When the (11-20) surface of CuAlSe2 (space group R3m) (11.9 Å film) is calculated with HSE06 hybrid DFT, the calculated min. direct gap is 1.667 eV. Experiment gives bulk CuAlSe2 (chalcopyrite, I-42d) a band gap of 2.67 eV (298 K).
When a (110) surface slab of FrTlCl₃ (approximately 8 Å thick) is calculated with r2SCAN meta-GGA, the electron affinity (EA) is 4.41 eV.
We ran rigid-ion Morse (force field) on the (101) surface of Zn2SiO4 (space group I-42m) (8.1 Å film) and found that its specific surface energy is 0.94 J/m2.
We ran HISS+SOC on InAlPSb (space group Cc) and found that its calculated min. direct gap is 1.908 eV.